Simulation summary

## Pt2Pd3Cu [P4/mmm, #123], neutral Pt vacancy, 54-atom cell
DFT (PBEsol) results
density of states within about 0.4 eV of the Fermi level: 1.306 states/eV per atom

## YZn6Ga2 [P4/mmm, #123], La-on-Y substitution, 1 in 4
BEEF-vdW results
density of states within about 0.4 eV of the Fermi level: 0.252 states/eV per atom

## GaP [R-3m, #166], neutral H interstitial defect, 28-atom cell, P-rich
PBEsol+D3(BJ) results
remark: doubtful: it includes the strain energy of another functional's geometry
formation energy: 1.5 eV

## Ta3Zn2N [P4_132, #213]
r2SCAN+rVV10 results
calculated band gap: 0.0 eV

## Pb3Zn2S2Te3 [Cm]
DFT (r2SCAN) results
hole mass (harmonic mean over directions): 0.588 m_e

## YTi2Al4 [I4/mmm]
r2SCAN+SOC results
volume: 18 Å³ per atom

## Rh7Ga [Fm-3m, #225], neutral Ga vacancy, 32-atom cell, Ga-rich
DFT (PBEsol) results
formation energy: 3.4 eV

## CaCuBi [Pnma, #62], (010) surface plane, 11.5 Å film
MS1 results
electron affinity: 3.3 eV

## Rh3Cu [I4/mmm, #139]
DFT (r2SCAN) results
density of states within about 0.4 eV of the Fermi level: 1.145 states/eV per atom

## Ba8Ag2AsP [C2/m, #12]
rSCAN results
density of states within about 0.4 eV of the Fermi level: 0.968 states/eV per atom

## YbBi2O4I [P4/mmm], neutral O vacancy, 32-atom cell, from the pure elements
hybrid DFT (HSE06) results
remark: doubtful: it includes the strain energy of another functional's geometry
formation energy: 0.8 eV

## PdAl2, thin (110)-oriented layer, about 15 Å thick
optB86b-vdW results
work function: 4.6 eV

## Sr2Ga2Ge [C2/m], neutral Kr interstitial, 30-atom cell
TM results
density of states within about 0.4 eV of the Fermi level: 0.418 states/eV per atom

## Si2SSe3 [Cm, #8], Sb-on-Se substitution (site 3 of 3), 1 in 18
GW (G0W0@r2SCAN) results
calculated widest gap near the Fermi level: 2.065 eV
calculated gap between filled and empty levels: 2.065 eV

## IrCu, thin (100)-oriented layer, about 11 Å thick ({111} on the underlying cubic axes), with Ag for the outermost Cu
DFT-LDA results
density of states within about 0.2 eV of the Fermi level: 1.180 states/eV per atom

## Mg4Pt2GaSi [P-6m2, #187], (11-20) surface plane, 6.5 Å film
r2SCAN+SOC results
remark: doubtful: it includes the strain energy of another functional's geometry
surface energy: 1.2 J/m²

## PtZnCo7 [Imm2, #44]
DFT (r2SCAN) results
remark: doubtful: it includes the strain energy of another functional's geometry
formation energy: 0.0 eV per atom

## Sc6Sb5Te [C2/m, #12]
hybrid DFT (HSE06) results
density of states within about 0.4 eV of the Fermi level: 0.207 states/eV per atom

## BaSr2GaO4F [I4/mcm]
hybrid DFT (HSE06) results
calculated widest gap near the Fermi level: 5.751 eV
calculated gap between filled and empty levels: 5.751 eV

## HgO [C2/c, #15], neutral O vacancy, 36-atom cell, Hg-rich
rVV10 results
formation energy: 0.5 eV

## Sc2Fe3Ir [R-3m], Mn substituting for Fe, 1 in 12
DFT (r2SCAN) results
density of states within about 0.4 eV of the Fermi level: 0.550 states/eV per atom
spin polarisation near the Fermi level: -17.00 %
net spin moment of the cell: 26.52 μB
largest spin moment on one atom: 3.255 μB

## BaTeSe [Imm2, #44], (100) surface plane, 8.7 Å film
HISS results
remark: doubtful: it includes the strain energy of another functional's geometry
surface energy: 0.4 J/m²

## Cu2InSeS2 [Cc, #9]
DFT (PBEsol) results
formation energy: -0.4 eV per atom

## Hf6CuTe2 [P-62m, #189], (10-10) surface plane, 13.0 Å film
DFT (r2SCAN) results
work function: 3.7 eV

## Sr6PdNi [P-31c, #163], Pt-on-Pd substitution, 1 in 4
DFT (r2SCAN) results
substitution energy: -0.9 eV

## CeC3O6H3 [R3m], neutral H vacancy, 26-atom cell
DFT (PBEsol) results
largest spin moment on one atom: 0.849 μB

## Mn2NiGe [P4/mmm]
r2SCAN+rVV10 results
density of states within about 0.4 eV of the Fermi level: 0.638 states/eV per atom
spin polarisation near the Fermi level: -19.81 %
largest spin moment on one atom: 3.703 μB

## NbCrN [P4/nmm], (101) surface, 5.5 Å film
DFT (PBEsol) results
work function: 4.2 eV

## CuMnBiSe3 [P2_1/m, #11], (001) surface plane, 16.5 Å film
hybrid DFT (HSE06) results
remark: not the ground state
electron affinity: 4.8 eV

## Ta2RuRhGaAl [Amm2, #38]
DFT (r2SCAN) results
lattice constant a: 5.332 Å
lattice constant b: 4.436 Å
lattice constant c: 7.672 Å
density: 12.13 g/cm³
mean distance to the nearest neighbour: 2.577 Å
mean distance from Rh to its 11 nearest neighbours: 2.763 Å

## Pt3Ge2Si2 [C2/m, #12], (001) surface plane, 10.0 Å film
hybrid DFT (HSE06) results
remark: doubtful: it includes the strain energy of another functional's geometry
surface energy: 1.3 J/m²

## In7GaSe8 [R3m, #160], 2D sheet, 2 layers
rMS-RPBEl results
remark: doubtful
ionization energy: 5.6 eV